DFT results

We ran r²SCAN on Ag2CuGaSe4 (#82) and found that its interband ε_2 averaged over 800–2500 nm is 14. We ran r2SCAN shifted to the HSE06 gap on Rb2NaTiOF5 (I4mm) and found that its refractive index for 589 nm light polarised normal to the c axis is 1.52 and its index of refraction along c at a wavelength of 589 nm is 1.65. When Mn2Pt3Zn (#123) is calculated with r²SCAN, the V/N is 14.5 Å^3/atom. When CuAlSeS (I212121) is calculated with r²SCAN, the electron density-of-states effective mass is 0.24 m_0, the conduction band effective density of states N_c at 300 K is 2.9e+18 cm⁻³, the CB1–CB2 separation is 0.45 eV, the m_h is 1.3 m_0, the m_h* (DOS) is 1.4 m_0 and the 300 K effective density of valence-band states N_V is 4.2e+19 cm⁻³. When CuAgAuZn3 (P21/m) is calculated with r²SCAN, the intensity reflection coefficient at 450 nm is 69 %, the intensity reflection coefficient at 550 nm is 78 %, the intensity reflection coefficient at 633 nm is 81 % and the intensity reflection coefficient at 650 nm is 81 %. We ran r²SCAN on Sc3Sb2 (#62) and found that its first-neighbor distance r(Sc–Sb) is 2.90 Å. When Zr6CI12 (#148) is calculated with r2SCAN+rVV10, the first-neighbor distance r(Zr–C) is 2.26 Å and the first-neighbor distance r(Zr–I) is 2.88 Å. We ran r²SCAN on NiRhSi (#129) and found that its mean net atomic charge of Ni from Bader analysis is -0.24 e, its mean net atomic charge of Rh from Bader analysis is -0.50 e and its mean net atomic charge of Si from Bader analysis is 0.75 e. When TiNbFe2 (#123) is calculated with r²SCAN, the bare Drude plasma energy is 5.33 eV, the minimum unscreened plasma energy over polarizations is 5.26 eV, the ħω of the lowest plasmon is 15.56 eV, the fraction of incident sunlight absorbed by an opaque specimen is 42 %, the visible light transmittance of a 10 nm film is 21 % and the spectral width of the indefinite-permittivity range is 0.00 eV. When LaCoPN (#129) is calculated with r²SCAN, the ρλ along the worst axis is 25.0 ×10⁻¹⁶ Ω m² and the current spin polarisation P is 24 %. We ran r2SCAN+rVV10 on Tl3In4GaI8 (R-3m) and found that its E_f is -0.52 eV per atom. When Y7Co6Sn23 (#164) is calculated with r²SCAN, the stiffness matrix element C11 is 148 GPa, the stiffness matrix element C12 is 40.9 GPa, the stiffness matrix element C13 is 52.9 GPa, the stiffness matrix element C33 is 159 GPa, the stiffness matrix element C44 is 55.2 GPa and the stiffness matrix element C14 is 1.5 GPa. When ScHfNi (#62) is calculated with r²SCAN, the Sc-3d N(E_F) per eV per Sc atom is 0.67, the Hf-5d N(E_F) per eV per Hf atom is 0.55 and the Ni-3d N(E_F) per eV per Ni atom is 0.24. When Y3RhSi2 (#62) is calculated with r²SCAN, the Y 4d electron count per atom (filled states) is 2.0, the barycentre of the filled part of the Y 4d band referenced to the Fermi energy is -2.02 eV, the Rh 4d electron count per atom (filled states) is 8.4, the barycentre of the filled part of the Rh 4d band referenced to the Fermi energy is -2.76 eV, the Si 3p electron count per atom (filled states) is 3.2 and the barycentre of the filled part of the Si 3p band referenced to the Fermi energy is -2.18 eV. When Ba2Mg12Si7 (P-6) is calculated with r²SCAN, the V/N is 21.9 Å^3/atom. We ran r²SCAN on Mg8In3 (#2) and found that its mean net atomic charge of Mg from Bader analysis is 1.31 e and its mean net atomic charge of In from Bader analysis is -3.48 e.